Computed values

RbMg4P2As in P4/mmm by HSE06 → theoretical widest gap in the density of states around E_F 1.802 eV, theoretical E_gap (HOMO-LUMO) 1.802 eV
monoclinic PtSn2S6 in C2/m by r2SCAN+D3(BJ) → theoretical E_g (direct) 1.760 eV
AuCo2Sc4, thin film exposing the (0001) face, thickness ≈ 14 Å, indices referred to the ordered cell, Zr substituted for the outermost Sc by PBEsol → nearest-neighbor distance averaged over all atoms 2.668 Å, vertical height h between the lowest and highest atoms 12.72 Å, minimum distance d_min from a substitution site to any atom in the rest of the slab 2.750 Å
tetragonal BeMgSi2As4 in I-4 by PET-OMAD-S (machine-learned potential) → bulk modulus K 69 GPa
Ni2InGa2, (10-10) film, about 11 Å thick (on the ordered crystal's own axes) by PBEsol → work function φ 4.76 eV
hexagonal Ni6PtCo in P-6m2, neutral Co_Ni (site 1 of 2), supercell of 24 atoms by r²SCAN → density of electronic states g(E) within roughly 0.4 eV on either side of the Fermi level 1.224 states/eV per atom, spin polarisation of the electronic states near the Fermi level -74.90 %, total spin magnetic moment of the cell 21.45 μ_B, largest on-site spin moment 2.099 μ_B
monoclinic ZnCaP (110) surface in C2/m, t_film = 7.4 Å by r²SCAN → theoretical E_g (direct) 0.218 eV
orthorhombic Rh5Ba2Ge4 in Fmmm, neutral Vac_Ge, supercell of 33 atoms by r²SCAN → mean radial displacement of the defect's first coordination shell (positive outward) 0.099 Å, maximum change in position of a host atom 0.159 Å
hexagonal Al3Cu2Y in P6/mmm, Hf_Y, on 1 of 6 sublattice sites by r²SCAN → substitution energy 1.46 eV
Sc5Co4Sn in P4/mmm by PBEsol → ΔH_f -0.41 eV atom⁻¹
monoclinic WO3 in P21/c, Na substituting for W (site 2 of 2), 1 in 8 by TASK → total spin magnetic moment of the cell 3 μ_B, largest on-site spin moment 1.184 μ_B
Co2InSn2Pb in Cmmm by r²SCAN → density of electronic states g(E) within roughly 0.4 eV on either side of the Fermi level 0.676 states/eV per atom, energy of mixing ΔE_mix (reference states: CoInSn and CoSnPb, both in space group P4/mbm) 9.276 meV per atom
hexagonal In3AuNi2Y3 in P-62m by PET-OMat-S (machine-learned potential) → lowest ω_opt(Γ) (< 0 if imaginary) 74.48 cm⁻¹
La2MnIr3Si4 in C222 by PBEsol+DMFT → largest persistent d-electron local moment in the paramagnet 2.497 μ_B, highest instantaneous on-site magnetic moment of the d electrons 2.939 μ_B
monoclinic Pd3Te2Se2 in Cm by HSE06+D3(BJ) → density of electronic states g(E) within roughly 0.4 eV on either side of the Fermi level 0.341 states/eV per atom
tetragonal Co3Ir2 in I4/mmm, Pd_Ir, on 1 of 10 sublattice sites by r2SCAN-L → density of electronic states g(E) within roughly 0.4 eV on either side of the Fermi level 1.177 states/eV per atom, spin polarisation of the electronic states near the Fermi level -34.51 %, total spin magnetic moment of the cell 26.25 μ_B, largest on-site spin moment 1.790 μ_B